When an In atom (bonded to 5 O; 3.24 Å from the defect) at interstitial H (charge -1; as a hydroxyl; nearest metals Ga at 2.3 Å, In at 2.8 Å, In at 2.9 Å, In at 3.2 Å and In at 3.3 Å) in amorphous InGaZnO4 is calculated with LAK on r2SCAN geometries (remark: such values missed their lab check, which had only other elements; a learned potential made the glass; it may ionize in a larger cell; metals trap two of the electrons, and in HSE06 such forms are almost never as stable as charge +1), the quadrupole coupling C_Q of ¹¹⁵In is 149 MHz.

We ran DFT (r2SCAN) on an In atom (bonded to 5 O at 2.04 to 2.34 Å) in non-crystalline In–Ga–Zn oxide with [In]:[Ga]:[Zn] = 3:1:2 (melt-quench model no. 7, without defects) (remark: such values missed their lab check, which had only other elements; a learned potential made the glass) and found that its quadrupole coupling C_Q of ¹¹⁵In is -381 MHz and its field-gradient asymmetry η is 0.57.